Simulation summary

| formula | functional | W_sep [J/m²] | shortest interatomic distance across the interface [Å] | interfacial contact potential [eV] |
|---|---|---|---|---|
| NdSe(100) [Fm-3m] grown on Ni₃Sn₄(001) [C2/m] | r2SCAN+rVV10 | 1.55 | 2.47 | -1.84 |